r2SCAN predicts that LaFeGa5Ge (P4mm) has a formation energy of -0.33 eV/atom.
r2SCAN gives TaW (Fd-3m) a formation energy of -0.07 eV/atom.
r2SCAN predicts that NbMn6Al6Si8 (I4/mmm) has a formation energy of -0.30 eV/atom.
r2SCAN gives Lu<sub>2</sub>Fe<sub>3</sub>CoSi<sub>4</sub> (C222) a formation energy of -0.57 eV/atom.
r²SCAN+U gives MnCrO<sub>3</sub> (Cc) a formation energy of -2.16 eV/atom.
r²SCAN+U predicts that ramsdellite manganese(IV) oxide (Pnma) has a formation energy of -1.83 eV/atom. As measured, it has a formation enthalpy of -520.1 kJ/mol (orthorhombic, 298 K).
r2SCAN gives Sc<sub>2</sub>MoO<sub>5</sub> (P6<sub>3</sub>/mmc) a formation energy of -2.98 eV/atom.
r2SCAN predicts that Si3O6Br (C2/m) has a formation energy of -2.69 eV/atom.
r2SCAN predicts that Nb3MoMn8Sn4 (Pm-3m) has a formation energy of -0.06 eV/atom.
r2SCAN gives Ni<sub>4</sub>Pd<sub>3</sub>Cu (R-3m) a formation energy of 0.05 eV/atom.
r2SCAN gives Ti3Nb2Fe7 (P-3m1) a formation energy of -0.07 eV/atom.
r2SCAN predicts that FeGaB (Cmcm) has a formation energy of -0.13 eV/atom.
HSE06+D3 gives Ti<sub>8</sub>OsCu<sub>2</sub>Te (C2/m) a formation energy of -0.34 eV/atom.
r2SCAN predicts that V<sub>3</sub>Mn<sub>2</sub>Si<sub>3</sub> (P6<sub>3</sub>/mcm) has a formation energy of -0.48 eV/atom.
r²SCAN+rVV10 predicts that HfTiSe3 (P3m1) has a formation energy of -1.44 eV/atom.
r2SCAN gives MgNi<sub>15</sub>Ge<sub>4</sub> (P4/mmm) a formation energy of -0.20 eV/atom.
r2SCAN gives CsRbNiIrO<sub>6</sub> (R-3m) a formation energy of -1.10 eV/atom.
r2SCAN gives bismuth orthoniobate (Cmc2<sub>1</sub>) a formation energy of -2.25 eV/atom.
r2SCAN gives yttrium sesquioxide (R3) a formation energy of -3.57 eV/atom. In experiments on Y2O3 (Ia-3), the formation enthalpy is -1905.3 kJ/mol (298 K).
r²SCANh predicts that Ba<sub>2</sub>Ag<sub>2</sub>PbBi<sub>2</sub>Te<sub>4</sub> (R-3m) has a formation energy of -0.86 eV/atom.
r2SCAN gives FeCrS<sub>3</sub> (R3c) a formation energy of -0.73 eV/atom.
r2SCAN gives Co<sub>2</sub>NiGa<sub>3</sub> (P-3m1) a formation energy of -0.25 eV/atom.
r²SCAN+rVV10 predicts that ScCrTaO7 (P1) has a formation energy of -2.78 eV/atom.
r²SCAN+U gives CuCd4O5 (I4/m) a formation energy of -1.16 eV/atom.